DFT results

crystal & space group & case & theory & remark & result \\
\hline
rock salt SnTe & Fm$\bar{3}$m & neutral tellurium vacancy (VTe), 32-atom supercell & DFT (LDA) & - & calculated gap between the highest occupied and lowest unoccupied levels 0.000 eV \\
CdZn$_3$O$_4$ & R3m & - & DFT-PBE & - & calculated gap between the highest occupied and lowest unoccupied levels 0.148 eV \\
SnPtS$_4$ & P$\bar{3}$m1 & arsenic substituting for sulfur (AsS) (next to 3 Pt), 1 in every 16 substituted & r²SCAN+D3(BJ) & - & calculated gap between the highest occupied and lowest unoccupied levels 0.000 eV \\
CdZn$_5$O$_6$ & P3m1 & phosphorus substituting for oxygen (PO) (site 4 of 6), doped with 16.7% phosphorus & DFT-PBEsol & - & calculated gap between the highest occupied and lowest unoccupied levels 0.000 eV \\
K$_2$ClBr & R$\bar{3}$m & oxygen substituting for chlorine (OCl), 1 in every 7 substituted & HSE06+D3(BJ) & - & calculated gap between the highest occupied and lowest unoccupied levels 3.568 eV; total spin magnetic moment of the cell 1 μ_B; largest on-site spin moment 0.741 μ_B \\
Mg3Sb2 & C2/m & neutral Sb interstitial, under -2% of biaxial strain in the (10-10) plane, 30-atom cell & PBE+D3(BJ) & - & calculated gap between the highest occupied and lowest unoccupied levels 0.000 eV \\
Sc2In3GaN6 & P4mm & Y substituting for Sc (site 1 of 2), 1 in 8 & BLYP & - & calculated gap between the highest occupied and lowest unoccupied levels 0.000 eV \\
GeSi$_2$ & P3m1 & gallium substituting for germanium (GaGe) (site 3 of 4), doped with 25% gallium & r²SCAN+rVV10 & - & calculated gap between the highest occupied and lowest unoccupied levels 0.000 eV \\
InAl2Sb3 & P3m1 & neutral Al-on-Sb antisite (site 2 of 6), 36-atom cell & AM05 & - & calculated gap between the highest occupied and lowest unoccupied levels 0.000 eV \\
Zn3In2S6 & P3m1 & Al substituting for Zn (site 3 of 3), 1 in 9 & vdW-DF-cx & - & calculated gap between the highest occupied and lowest unoccupied levels 0.000 eV \\
TlGaSe2 & P-6m2 & - & PBE+D3(BJ) & - & calculated gap between the highest occupied and lowest unoccupied levels 0.000 eV \\
HfTiS$_3$Se & P3m1 & neutral sulfur vacancy (VS) (site 2 of 3), 24-atom supercell & DFT-HSE06 & doubtful: the moment doesn't fit the electron count, so bands are partly filled on this k-mesh & calculated gap between the highest occupied and lowest unoccupied levels 0.000 eV; total spin magnetic moment of the cell 1.5 μ_B; largest on-site spin moment 0.173 μ_B \\
Ge & R$\bar{3}$m & substitutional gallium dopant (GaGe), 12.5% Ga-doped, under +1.6% (111) epitaxial strain & DFT-PBE & - & calculated gap between the highest occupied and lowest unoccupied levels 0.000 eV \\
rutile TiO$_2$ & - & neutral titanium vacancy (VTi), 24-atom supercell & PBE0 & - & calculated gap between the highest occupied and lowest unoccupied levels 2.070 eV; total spin magnetic moment of the cell 4 μ_B; largest on-site spin moment 0.935 μ_B \\
CaSO$_4$ & F$\bar{4}$3m & neutral sulfur vacancy (VS), 24-atom supercell & DFT-HSE06 & - & calculated gap between the highest occupied and lowest unoccupied levels 3.432 eV; total spin magnetic moment of the cell 6 μ_B; largest on-site spin moment 1.283 μ_B \\
Sn$_2$SiGe$_3$ & P3m1 & - & revPBE & - & calculated gap between the highest occupied and lowest unoccupied levels 0.000 eV \\
Al$_2$AsSb & P1 & neutral antimony vacancy (VSb) (site 3 of 3), 24-atom supercell & RPBE+D3 & - & calculated gap between the highest occupied and lowest unoccupied levels 0.000 eV \\
MgBi2TiS6 & R3 & Cd substituting for Bi (site 2 of 2), 1 in 6 & PBEsol0 & - & calculated gap between the highest occupied and lowest unoccupied levels 0.000 eV \\
InAlAsBi & P3m1 & Ga substituting for Al, 1 in 9 & DFT (LDA) & - & calculated gap between the highest occupied and lowest unoccupied levels 0.000 eV \\
K$_2$MgH$_4$ & I4/mmm & europium substituting for potassium (EuK), (001)-oriented, in-plane biaxial strain of +3.6%, 1 of 18 sites doped & DFT-HSE06 & - & calculated gap between the highest occupied and lowest unoccupied levels 0.000 eV \\
Mo$_3$WS$_8$ & Imm2 & bismuth substituting for molybdenum (BiMo) (site 2 of 2), 1 in every 6 substituted & rVV10 & - & calculated gap between the highest occupied and lowest unoccupied levels 0.000 eV \\
SnSiGe$_2$ & P3m1 & gallium substituting for silicon (GaSi) (site 2 of 3), 1 in every 9 substituted & r²SCAN+rVV10 & - & calculated gap between the highest occupied and lowest unoccupied levels 0.000 eV \\
MgCd2PAs & P3m1 & neutral Cd interstitial, 30-atom cell & DFT-PBEsol & - & calculated gap between the highest occupied and lowest unoccupied levels 0.000 eV \\
Mo$_4$S$_3$Te$_5$ & Cm & neutral tellurium interstitial (Te$_{i}$), 24-atom supercell & rVV10 & - & calculated gap between the highest occupied and lowest unoccupied levels 0.073 eV \\
Sn3N4 & P31c & S substituting for N (site 4 of 4), 1 in 16 & DFT-PBEsol & - & calculated gap between the highest occupied and lowest unoccupied levels 0.000 eV \\
Sn$_2$Ge$_3$Si$_3$ & P3m1 & indium substituting for tin (InSn) (next to 1 Ge and 3 Si), doped with 25% indium & r²SCAN0 & - & calculated gap between the highest occupied and lowest unoccupied levels 0.000 eV \\
Mg$_2$Zn$_3$O$_5$ & R3m & gallium substituting for zinc (GaZn) (site 3 of 3), doped with 16.7% gallium & DFT-PBEsol & - & calculated gap between the highest occupied and lowest unoccupied levels 0.000 eV \\
chalcopyrite ZnGeAs2 & I-42d & Si substituting for As, under +3% of biaxial strain in the (001) plane, 1 in 16 & DFT-PBEsol & - & calculated gap between the highest occupied and lowest unoccupied levels 0.000 eV \\
FePI & Pmn2$_1$ & selenium substituting for phosphorus (SeP), 1 in every 8 substituted & DFT (LDA) & doubtful: the moment doesn't fit the electron count, so bands are partly filled on this k-mesh & calculated gap between the highest occupied and lowest unoccupied levels 0.000 eV \\
SnGe$_2$SeTe$_2$ & P3m1 & neutral selenium vacancy (VSe), 24-atom supercell & rev-vdW-DF2 & - & calculated gap between the highest occupied and lowest unoccupied levels 0.000 eV; calculated width of the largest electronic gap close to E$_F$ 0.217 eV \\
Sn$_3$Si$_7$ & R3m & - & DFT-PBEsol & - & calculated gap between the highest occupied and lowest unoccupied levels 0.056 eV \\
SnSi3Ge4 & Cm & - & rSCAN & - & calculated gap between the highest occupied and lowest unoccupied levels 0.029 eV \\